Simulation summary

- otherwise clean AlN(10-10), reaction Ga(C2H5)3(g) + NH2* → NH(Ga(C2H5)2)* + C2H6(g) (exchange with a surface group; the two bonds swap partners) at a surface Al atom, a neighbouring N bears H, 1.23 nm² cell: transition-state theory on ωB97M-V//r2SCAN+rVV10 (remark: not checked against measurements; crowded by its periodic images) log10 of the rate coefficient in s⁻¹ for crossing the barrier out of the adsorbed state at 1100 °C 6.3, log10 of the rate coefficient in s⁻¹ for crossing the barrier out of the adsorbed state at 1350 °C 7.4, log10 of the rate coefficient in s⁻¹ for crossing the barrier out of the adsorbed state at 1600 °C 8.2
- Mn-doped wurtzite ZnO with Mn on 4.17% of cation sites, σ = 0, single SQS configuration, Zn46Mn2O48: DFT-r2SCAN (remark: not checked against measurements; the gap is narrow, which makes responses unsure) open-circuit longitudinal sound velocity along the c axis 6.46 km/s
- amorphous ZrO2 on amorphous Al2O3, Zr atom (bonded to 6 O at 1.96 to 2.24 Å; 2.5 Å from the defect's centre; 0.7 Å into the amorphous ZrO2 from the interface) at an O vacancy (charge +2; 0.9 Å into the amorphous Al2O3 from the interface) in a stack: PBEsol ΔSCF on HSE06 geometries (remark: atoms' shifts narrowly missed their lab check; one small model of the interface; includes a wider rearrangement of the stack; atoms move off their sites) Zr 3d BE shift vs. the same atom without the defect -0.08 eV, initial-state term of ΔEB(Zr 3d) relative to the same atom in the defect-free model -0.16 eV, screening part of the defect-induced Zr 3d core-level shift (same atom, with vs. without the defect) 0.08 eV
- amorphous Ga-Zn oxide (Ga:Zn = 1:2), Zn atom (neighbours O at 1.87, 1.96, 2.05 and 2.07 Å; nearest metal Ga at 2.89 Å; 2.5 Å from the defect) at interstitial H (charge +1; as a hydroxyl; nearest metals Zn at 2.5 Å, Zn at 2.5 Å, Zn at 2.5 Å, Zn at 2.8 Å and Zn at 2.8 Å): DFT-r2SCAN (remark: not checked against measurements; a learned potential made the glass; without the cell's charged background, about 0.2 eV higher per unit of positive charge; with the core hole its sign may differ) initial-state ΔBE(Zn 1s) vs. the Zn mean in the defect-free film 0.40 eV, defect-induced initial-state shift in the Zn 1s binding energy of the same atom 0.47 eV
- HF-modified (4.1 nm⁻²) reconstructed a-SiO2 surface with OH, recoil ejection of H2O from the surface, H2O given 1.048 eV along the outward surface normal as one unit, without covalent bonds to the substrate, H the outermost atom, 1.45 nm² cell, T = 0 K, one MD run: r2SCAN molecular dynamics (remark: may be off, as the trajectory didn't conserve energy well; a learned potential made the glass) m(H2O) within the atomic spheres at t = 143.8 fs 0.00 μB
- amorphous In-Ga-Zn-O (In:Ga:Zn = 2:3:1), O atom (bonded to 1 In, 1 Ga and 1 Zn at 1.85 to 2.09 Å), no defects, quench #3: r2SCAN with semicore states (remark: such values missed their lab check; a learned potential made the glass) ¹⁷O quadrupolar coupling constant C_Q 4.70 MHz
- vanadium aluminum carbide (V2AlC) [P63/mmc], bound O–vacancy pair, with the vacancy on the Al site,: r2SCAN+rVV10 on rescaled r2SCAN geometries (remark: not checked against measurements) base-10 logarithm of the number of vacancies per host atom needed to bind half of the oxygen atoms at 100 °C -6.6, base-10 logarithm of the number of vacancies per host atom needed to bind half of the oxygen atoms at 400 °C -4.2, base-10 logarithm of the number of vacancies per host atom needed to bind half of the oxygen atoms at 800 °C -3.1
- tetragonal BaTiO3 [P4mm], interstitial K, with the pure elements as reservoirs: rev-vdW-DF2 with HSE06 band edges (remark: the perfect host is probably unstable at 0 K; a lower state may be missing; not checked against measurements) defect formation energy with EF halfway between the VBM and CBM 4.59 eV, preferred defect charge q with the electron chemical potential at mid-gap 1 e
- reaction Ir(C2H4)2(Cp)* → Ir(C2H4)(Cp)* + C2H4* on Ir(111) precovered with 7.4 O per nm², cell cross-section 1.61 nm^2: harmonic transition-state theory on optB88-vdW//rev-vdW-DF2 (remark: the same calculation in rev-vdW-DF2 missed its lab check on clean surfaces' barriers; the barrier may be far too high, as the path may not begin at the reactant's lowest pose; DFT didn't follow the whole path; may be too fast, as any rise to the separated fragments isn't counted) base-10 logarithm of the forward reaction rate constant in s⁻¹ at 200 °C 1.5, base-10 logarithm of the forward reaction rate constant in s⁻¹ at 300 °C 3.7, base-10 logarithm of the forward reaction rate constant in s⁻¹ at 400 °C 5.2
- In-Ga-O in the amorphous phase (In:Ga at. ratio 2:1), In atom (bonded to 6 O; 3.81 Å from the defect) at interstitial H (charge -1; as H on metal; nearest metals In at 1.8 Å, In at 2.0 Å, Ga at 2.4 Å, Ga at 3.3 Å and Ga at 3.6 Å): DFT-r2SCAN (remark: not checked against measurements; a learned potential made the glass; usually not the lowest form at this charge; without the cell's charged background, about 0.2 eV higher per unit of positive charge; with the core hole its sign may differ) initial-state ΔBE(In 1s) vs. the In mean in the defect-free film -0.36 eV, defect-induced initial-state shift in the In 1s binding energy of the same atom -0.40 eV
- Ga-Zn-O in the amorphous phase (Ga:Zn at. ratio 5:1), O atom (bonded to 3 Ga at 1.80 to 1.93 Å), no defects, quench #4: r2SCAN with semicore states (remark: such values missed their lab check; a learned potential made the glass) ¹⁷O quadrupolar coupling constant C_Q 6.07 MHz
- Ni2Al3 [P-3m1], Nb_{Al} center, lowest-energy inequivalent site, rich limits bounded by the elemental phases or spontaneous vacancy formation, competing compounds not considered: PBEsol on r2SCAN geometries (remark: not checked against measurements) dissolution energy of Nb from bulk Nb (Ni-rich) 0.66 eV, dissolution energy of Nb from bulk Nb (Al-rich) 1.70 eV
- In-Ga-O in the amorphous phase (In:Ga at. ratio 1:1), In atom (with a share of the trapped electrons; neighbours O at 2.09, 2.13, 2.16 and 2.33 Å; nearest metal In at 3.02 Å; 4.16 Å from the defect) at interstitial H (charge -1; as a hydroxyl; nearest metals Ga at 2.3 Å, In at 2.6 Å, In at 2.7 Å, Ga at 2.7 Å and Ga at 2.7 Å): HSE06 on r2SCAN geometries (remark: such values missed their lab check, which had only other elements; a learned potential made the glass; metals trap two of the electrons, and in HSE06 such forms are almost never as stable as charge +1; includes a lasting rearrangement of the glass; the sign means little, as η is near 1) ¹¹⁵In nuclear quadrupole coupling constant (C_Q) 210 MHz, electric-field-gradient (EFG) asymmetry η 1
- gaseous Rh(acac)Cl2, acac: acetylacetonate: ωB97X-D3(BJ) total dipole moment 7.55 D
- gaseous TiCl3(thf), name: trichloro(tetrahydrofuran)titanium: ωB97M-V//ωB97X-D3(BJ) (remark: not checked against measurements) first adiabatic ionization energy 7.23 eV
- the reaction SiH2Cl2* → SiHCl2* + H* on Si-terminated IrSi(011) (axes b < a < c) precovered with 8.9 Cl per nm², 1.57 nm² cell: harmonic transition-state theory on optB88-vdW//rev-vdW-DF2 (remark: the same calculation in rev-vdW-DF2 missed its lab check on clean surfaces' barriers) base-10 logarithm of the forward reaction rate constant in s⁻¹ at 200 °C -0.6, base-10 logarithm of the forward reaction rate constant in s⁻¹ at 300 °C 1.4, base-10 logarithm of the forward reaction rate constant in s⁻¹ at 400 °C 2.9, log10 of the reactive sticking coefficient at 300 °C, neglecting site blocking by the layer -11.1